DFT-r2SCAN gives D1a Ni4W a density of states within about 0.2 eV of the Fermi level of 0.875 states/eV per atom. DFT-r2SCAN predicts that silver incorporated on the copper sublattice (5-fold site) in As2CaCu2 [Cmme, No. 67] (site fraction 1/12) has a lattice constant a of 5.891 Å, a lattice constant b of 5.878 Å, a lattice constant c of 10.36 Å, a mean distance from the doped site to its 5 nearest neighbours of 2.638 Å and a change in volume per atom of 1.913 %.